DFT results

* 4H-SiC (space group P63mc), interstitial B, net spin 0 μB at charge +3 and 1 μB at charge +2, in a metastable form at charge +2: DD-r²SCAN (remark: such values missed their lab check) vertical photoionization energy (electron release from charge +2) 2.97 eV, vertical emission energy if radiative (hole capture at charge +2) 0.53 eV
* an isolated pair of neutral Be and Co atoms, lowest electronic state found, relative to the separate atoms: scalar-relativistic LDA (remark: not checked against measurements) interaction energy (0.35 Å apart) 620.0 eV, interaction energy (0.4 Å apart) 437.8 eV, interaction energy (0.45 Å apart) 318.9 eV, interaction energy (0.5 Å apart) 236.2 eV, interaction energy (0.6 Å apart) 130.6 eV, interaction energy (0.7 Å apart) 71.55 eV
* a-InGaZnO4 (cooling rate 270 K/ps), O atom (bonded to 1 In and 2 Ga; to 2 In and 2 Ga without the defect; 3.79 Å from the defect) at interstitial H (charge -1; as a hydroxyl; nearest metals Ga at 2.2 Å, In at 2.6 Å, In at 2.6 Å, Zn at 2.9 Å and In at 3.4 Å): LAK on r²SCAN geometries (remark: such values missed their lab check; a learned potential made the glass; it may ionize in a larger cell; metals trap two of the electrons, and in HSE06 such forms are almost never as stable as charge +1) quadrupole coupling C_Q of ¹⁷O 4.49 MHz
* reaction Ir(cod)* → Ir(cyclo[CCH2CH2CHCHCH2CH2CH])* + H* on Si-terminated IrSi(011) (axes b < a < c), cod: 1,5-cyclooctadiene: optB88-vdW//rev-vdW-DF2 (remark: the same calculation in rev-vdW-DF2 missed its lab check) activation barrier from the adsorbed reactant 1.58 eV
* gas-phase reaction InEt2(hmds) + H2O → InEt2(OH) + SiMe3(NHSiMe3), hmds: bis(trimethylsilyl)amido: CCSD(T)//PBE0-D3(BJ) (remark: not checked against measurements; the saddle lies below the separated products; the reactants first form a complex; the barrier from the reactants' complex may be much higher) activation enthalpy at 298 K (one step, from separated reactants) -20.7 kJ/mol
* the aqueous conversion of [MoO2(PO4)(OH)(H2O)]²⁻ (distorted octahedral, singlet, ligand bound by 2 phosphoryl O) to [MoO3(HPO4)]²⁻ (tetrahedral, singlet, ligand bound by 1 phosphoryl O, protonated at phosphoryl O), balanced by liquid water; ligand, in any protonation state: phosphate: LC-ωPBE-D3(BJ)/SMD//B3LYP-D4 with no outer waters (remark: not checked against measurements) standard Gibbs energy change at 25 °C -17.6 kJ/mol
* a-Si3N4 surface bearing 4.3 NH2 groups and 4.3 NH groups per nm², reaction N-H* + TaCl5 → N-TaCl4* + HCl, 1.16 nm² cell, gas at 10 Pa: transition-state theory on ωB97M-V//r²SCAN+rVV10 (remark: r2SCAN+rVV10 missed its lab check on sticking probabilities; includes a surface proton's move; its edge-sharing tetrahedra may be unusually reactive; one patch of a glass that a learned potential made; the slab has a lower form) Arrhenius activation energy of the reaction from the adsorbed state (250 °C) 1.02 eV, log10 of the rate constant of the reaction from the adsorbed state in s⁻¹ (250 °C) 3.0
* Pd2Al3 (space group P-3m1), antisite disorder, long-range order parameter 0.00, where 1 is ordered and 0 random: LDA on PBEsol geometries (remark: the lattice partly rebuilt itself on relaxing; a cell changed shape, which a film might not allow; not fully relaxed) density of states at the Fermi level 0.29 states/(eV atom), energy above the perfect crystal 0.236 eV/atom
* adsorbate-free Ru(0001) against non-crystalline Si3N4 with 4.3 NH2 and 4.3 NH per square nanometre, initial uptake of tetrakis(dimethylamido)titanium after the inhibitor acetylacetone (enol) (100 Pa; a full layer wherever it stays), precursor at 10 Pa: transition-state theory on r²SCAN+rVV10 (no better than guessing on published processes) (remark: this method missed its lab check on sticking probabilities; first steps on ideal surfaces, not a film's selectivity; one patch of a glass that a learned potential made; the slab has a lower form; this approach missed its lab check on selectivity) log10 of the uptake rate on Ru(0001) over that on Si3N4 (150 °C) -2.3, log10 of the uptake rate on Ru(0001) over that on Si3N4 (250 °C) -2.4, log10 of the uptake rate on Ru(0001) over that on Si3N4 (350 °C) -2.5
* subsurface interstitial O under the ferromagnetic Co(0001) surface, 2.1 O atoms/nm², most stable site up to 2.15 Å deep: r²SCAN+rVV10 on rescaled rev-vdW-DF2 geometries (remark: the same calculation in rev-vdW-DF2 missed its lab check on pure metals) absorption energy (O taken from gaseous H2O minus H2, negative if exothermic) 2.20 eV, energy relative to O on the surface 2.58 eV
* the gas-phase ion-pair formation e⁻ + TeO2Br2 → TeO2Br⁺ (rearranged) + Br⁻ + e⁻: ωB97M-V//ωB97X-D3(BJ) (remark: not checked against measurements) thermochemical threshold energy at 0 K 7.73 eV
* rutile TiO2 with 2 Ti replaced by Er and 1 oxygen vacancy in a supercell of 8 formula units, lowest arrangement found, stress-free, space group Imm2: r²SCAN+rVV10 (remark: not checked against measurements; 4f levels left out) share of O in the valence band edge 0.98, share of Ti in the conduction band edge 0.93, share of O in the conduction band edge 0.06
* elemental rhodium (space group #225), Os_Rh at the ISF on the (111) plane: r²SCAN (remark: this method missed its lab check) change in the fault energy per 1% of sites (estimated for a dilute random solution) -6.0 mJ/m²
* otherwise clean Ge(001)-2×1, with one As atom as the first atom's partner in its dimer, reaction Cl* + H* → HCl(g) (recombinative desorption) at neighbouring atoms of two dimers in one row (Ge-Cl and Ge-H), 2.56 nm² cell: HSE06-D3(BJ)//r²SCAN+rVV10 (remark: r2SCAN+rVV10 missed its lab check on barriers; no saddle was found) activation barrier 2.01 eV
* Ca/Si co-substituted wurtzite AlN with cation-site fractions of 16.7% Ca and 16.7% Si, stress-free, one quasi-random Al32Ca8Si8N48 cell: HSE06 (remark: the same calculation in r2SCAN+rVV10 missed its lab check) optical permittivity perpendicular to c 4.35, optical permittivity along c 4.46
* aqueous cleavage of the Si-O bond of SiF-O at a corner of the cube Si8O12, whose other corners bear H (a cluster model of SiO2) by H3PO4, 3 further explicit waters, etchant at 1 mol/L, associative path: PBE0-D3(BJ)/SMD//B3LYP-D4 (remark: this method missed its lab check) Gibbs energy of the reactant complex relative to the separated reactants (25 °C) 26.0 kJ/mol, Gibbs energy of the first transition state relative to the separated reactants (Si-O forms, 25 °C) 57.8 kJ/mol, Gibbs energy of the intermediate relative to the separated reactants (adduct, 25 °C) 31.1 kJ/mol, Gibbs energy of the second transition state relative to the separated reactants (Si-O breaks and H transfer, 25 °C) 70.7 kJ/mol, Gibbs energy of the product complex relative to the separated reactants (25 °C) 12.3 kJ/mol
* Rh3LaSi2 (space group #191): r²SCAN (remark: the lattice has imaginary phonons at 295 K in one or more functionals) lattice constant a 5.6231 Å, lattice constant c 3.6374 Å
* shorted TiN/PbTiO3/TiN ferroelectric capacitor (tetragonal P4mm film, all layers (001)-oriented), 17 cation planes thick, ending in PbO, rock-salt TiN strained to fit the film, abrupt single-domain model: LDA on r²SCAN+rVV10 geometries (remark: the same calculation in r2SCAN+rVV10 missed its lab check; the electrode is strained by up to 8.1%; carriers spilled into the film in r2SCAN+rVV10, so barriers and fields reflect a pinned band edge, not the interface; includes any change in the interface's bonding) change in the electron barrier on polarization switching (pointing away from the electrode minus toward it) -0.05 eV
* ZrRu3C (space group Pm-3m), r2SCAN structure: LAK product ρλ of resistivity and mean free path (constant mean free path) 17.1 ×10⁻¹⁶ Ω m²
* germanium (space group #227), Tl substituting for Ge at an extrinsic stacking fault (ESF) on (111), charge -1, relative to its site in the bulk: HSE06 on r²SCAN geometries (VASP) (remark: not checked against measurements) site energy (1.2 Å from the fault's middle, in cubic stacking) 0.016 eV, site energy (2.0 Å from the fault's middle, in hexagonal stacking) -0.027 eV, site energy (4.5 Å from the fault's middle, in hexagonal stacking) -0.032 eV
* amorphous HfO2 with 6.7 OH per nm², reaction [C4H9S]* + MoCl5 → Cl* + [C4H9S]MoCl4 at a full inhibitor layer of butanethiol (bound by BuSH + OH* → C4H9S* + H2O; 3.3 per nm²), 1.19 nm² cell: r²SCAN+rVV10 (remark: not checked against measurements; an unconfirmed saddle; one patch of a glass that a learned potential made) transition-state energy (relative to the separated reactants) -1.20 eV, activation barrier (from the adsorbed state) 0.43 eV
* gas-phase reaction Ga(NEtMe)3 + H2S → Ga(NEtMe)2(SH) + HNEtMe: r²SCAN-D4//PBE0-D3(BJ) (remark: not checked against measurements; the reactants first form a complex; the barrier from the reactants' complex may be much higher) activation enthalpy at 298 K (one step, from separated reactants) -21.9 kJ/mol
* H2O on the (101) surface of α-cristobalite SiO2 carrying 4.9 Si–H groups per nm², coverage 0.61 per nm², intact: r²SCAN+rVV10 (remark: not checked against measurements) adsorption energy (negative if bound) -0.28 eV
* a free-standing (11-20) film of 6 cation layers cut from α (corundum, R-3c) Al2O3, indexed on a 4.8 × 4.8 × 13.0 Å cell, with 1 NH3 taken up on each face per 36 Å² cell: r²SCAN+rVV10 (remark: not checked against measurements; sensitive to the arrangement of H) magnitude of the difference between its faces' vacuum levels 0.00 eV, change in ionisation energy from the bare film (from the bulk band edge, mean of both faces) -2.13 eV